pristine Al(111), band of the Mo-F stretch of F bonded to Al and Mo (the 3rd highest in wavenumber of 3 such; one mode per cell) at the reacting site after the step MoF6 → MoF5* + F*, 1.1 nm² per periodic cell
functional: r2SCAN+rVV10
remark: the product may have lower forms
mean length of the bonds involved in the stretch: 2.178 Å
Cartesian force constant of the bonded pair projected onto the bond axis: 4.1 eV/Å²

formation of Mo(CH₂CHCH₂)₃* and CH₂CHCH₂* from Mo(CH₂CHCH₂)₄* on the (110) facet of Mo already carrying 2.9 CH₂CHCH₂* per nm², slab cell with a surface area of 1.75 nm²
functional: rev-vdW-DF2
remark: this method missed its lab check on clean surfaces' barriers; the layer rearranges into a higher form than its reference, and a lower one may exist; the search may have missed a lower arrangement of the layer; any barrier to entering the layer is left out; no saddle, and the path may rise further
peak energy of the proposed reaction pathway with respect to the gaseous reactant: -0.58 eV

wurtzite zinc monoxide (space group #186), defect pair of Cu replacing Zn and an O vacancy (Cu_Zn–V_O), charge 0, spin 1/2, about Cs symmetry, nucleus: Zn with 4 O at 1.96 to 2.00 Å, 3.22 Å from the atom with the most spin, mean of 2 alike
functional: HSE06
remark: this charge is never the stable one; the isotropic part lacks core polarization
⁶⁷Zn A-tensor principal value closest to zero: -1.27 MHz
principal component of A(⁶⁷Zn) with the second-largest absolute value: -1.50 MHz
principal component of A(⁶⁷Zn) with the largest absolute value: -2.13 MHz

Mg₃CdTe₄ (space group #215), B replacing Mg (B_Mg), ordered alloy
functional: DD-RSH-CAM
r_min(B–Te), charge state q = -1: 2.39 Å
boron displacement from the lattice site in the -1 charge state: 1.64 Å

beta-trisilicon tetranitride, defect pair of Al replacing Si and Hf replacing Si (Al_Si–Hf_Si), charge 0, spin 1/2, about Cs symmetry, nucleus: Al with 4 N at 1.79 to 1.86 Å, part of the defect, 1.86 Å from the atom with the most spin
functional: PBEsol on HSE06 geometries
e²qQ/h of ²⁷Al: -8.15 MHz
net unpaired spin inside the atomic Voronoi polyhedron: -0.001 electrons

clean InP(110), O atom (bonded to Ru, and to P of the surface; one of 2 alike) of intact adsorbed RuO4, areal coverage of 0.68 per square nanometer
functional: r2SCAN+rVV10
remark: partly dissociated, with a bond stretched by over 18%; at best metastable, as a reacted form is lower
O-Ru bond distance: 2.10 Å
oxygen–phosphorus bond distance to the surface: 1.58 Å
height above the topmost non-hydrogen atom of the adsorbate-free surface: 1.1 Å

clean AlN(101̄0), F atom (bonded to C; F-C 1.30 Å; one of 2 alike) of intact adsorbed hexafluorobutadiene, areal coverage of 1.08 per square nanometer
functional: r2SCAN ΔSCF on r2SCAN+rVV10 geometries
remark: its lab check passed, but had no case like this; at best metastable, as a reacted form is lower
EB(F 1s) (adsorbate-free surface E_vac = 0, calibrated to one experimental line): 693.55 eV

bare Cu2O(111), Si atom (bonded to N and 3 C) of intact adsorbed SiMe3(NMe2), coverage 0.81 per nm²
functional: HSE06 ΔSCF on r2SCAN+rVV10 geometries
remark: not checked against measurements; another termination may be more stable; the surface is metastable, as it has a lower form
Si 2p3/2 core-electron binding energy shift (ΔCEBE) from Si attached to N and 3 C in an isolated Me3SiNMe2 molecule: 0.49 eV

a layer of atomic N on the Si/Ti-terminated TiSi(210) surface, axes b < c < a, 5.1 N atoms/nm²
functional: r2SCAN+rVV10 on rescaled rev-vdW-DF2 geometries
remark: the same calculation in rev-vdW-DF2 missed its lab check on pure metals
average binding energy per N with μ_N = E(NH₃, g) − (3/2) E(H₂, g), negative if exothermic: -0.21 eV

amorphous Ga-Zn-O with Ga:Zn = 1:5, O atom (neighbours Ga at 1.89 Å (which has 4 O), Zn at 1.94 Å (4 O), Zn at 2.05 Å (4 O), Zn at 2.16 Å (4 O); 2.61 Å from the defect) at interstitial H (charge -1; as H on metal; nearest metals Zn at 1.7 Å, Zn at 2.0 Å, Zn at 2.4 Å, Zn at 2.5 Å and Zn at 2.9 Å)
functional: LAK ΔSCF on r2SCAN geometries
remark: not checked against measurements; a learned potential made the glass; usually not the lowest form at this charge; without the cell's charged background, about 0.2 eV higher per unit of positive charge
oxygen 1s core-level binding energy minus its mean value in the film without defects: -0.17 eV

clean Ge(001) 2×1, reaction GeH4(g) → GeH3* + H* (dissociative adsorption; GeH3 goes to the B atom and H to the Ge atom) at the two atoms of one dimer (bare Ge and bare B), in-plane supercell area 2.56 nm²
functional: HSE06-D3(BJ)//r2SCAN+rVV10
remark: not checked against measurements; one fragment hasn't reached its own site; other bonds change too
product energy referenced to the separated reactants: -1.31 eV

beta-gallium sesquioxide (space group #12), defect pair of Sn replacing Ga and a Ga vacancy (Sn_Ga–V_Ga), charge -1, spin 1/2, on the Ga site with 4 O at a mean 1.84 Å and the Ga site with 4 O at a mean 1.84 Å, about Cs symmetry, nucleus: Ga with 4 O at 1.83 to 1.86 Å, 3.27 Å from the atom with the most spin, mean of 2 alike
functional: DD-PBE0 on HSE06 geometries
remark: this charge is never the stable one; the isotropic part lacks core polarization
⁶⁹Ga isotropic hyperfine coupling: -3.46 MHz
dipolar hyperfine coupling T(⁶⁹Ga) (A∥ = A_iso + 2T): 0.40 MHz

reaction Rh(C2H4)2(acac)* → Rh(CH3C(O)CHC(CH2)O)(C2H4)2* + H* on Rh(211) precovered with 5.6 CH3 per nm², 1.78 nm² cell, acac: acetylacetonate
functional: RPBE//rev-vdW-DF2
transition-state energy referenced to the vapor-phase reactant: 3.87 eV

amorphous In-Ga-O with In:Ga = 2:1, O atom (bonded to 3 In and 1 Ga; 2.94 Å from the defect) at an O vacancy holding one H (charge +1; as H on metal; the missing O was bonded to 4 In; nearest metals In at 2.1 Å, In at 2.1 Å, In at 2.4 Å, In at 2.5 Å and Ga at 3.4 Å)
functional: LAK on r2SCAN geometries
remark: such values missed their lab check; a learned potential made the glass
¹⁷O NMR quadrupolar coupling parameter C_Q: 3.11 MHz

gaseous PMe2(tBu), name: (tert-butyl)dimethylphosphine
functional: ωB97M-V//ωB97X-D3(BJ)
cation relaxation energy (E_relaxed − E_neutral geometry): -0.67 eV

Al vacancy near the interface of Si₃N₄ on the polar faces of Al₀.₂₅Ga₀.₇₅N, site 5.8 Å inside Al₀.₂₅Ga₀.₇₅N from interface 1, where the metal face (0001) of Al₀.₂₅Ga₀.₇₅N meets Si₃N₄, with 4 N nearest neighbours
functional: HSE06
remark: one site in one model; this method missed its lab check
Et − Ev (0/-1), Al₀.₂₅Ga₀.₇₅N: 1.57 eV
(0/-1) charge transition level below the CBM of Al₀.₂₅Ga₀.₇₅N: 2.15 eV
Fermi level above the amorphous Si₃N₄ VBM at which charge states 0 and -1 have equal formation energy: 0.74 eV
thermodynamic transition level (0/-1), energy below the conduction band minimum of amorphous Si₃N₄: 3.70 eV
Et − Ev (-1/-2), Al₀.₂₅Ga₀.₇₅N: 1.65 eV
(-1/-2) charge transition level below the CBM of Al₀.₂₅Ga₀.₇₅N: 2.07 eV